Q: What does RPBE give for an O_i-N_Ge pair in germanium-I (at the measured lattice, charge +1, Cs symmetry, local vibrational mode: the highest of 5, an asymmetric Ge-O-Ge stretch)?
A: The harmonic wavenumber (64-site cell, one k-point) is 796 cm-1.

Q: What does r2SCAN give for an isolated [100] wire in vacuum, 1.52 nm in diameter, of ScAl (Pm-3m) (32 atoms per repeat, as Al16Sc16, 300 K, current along the wire) (remark: not checked against measurements; magnetic here, unlike the bulk, perhaps spuriously)?
A: The ballistic conductance is 8.12 G₀, the ballistic conductance per cross-sectional area is 0.346 ×10¹⁵ S/m², the ratio to the bulk's ballistic conductance per area is 0.911, the ratio to the bulk's conductivity (at the same constant relaxation time) is 0.642 and the share of the ballistic conductance in the majority spin channel is 52 %.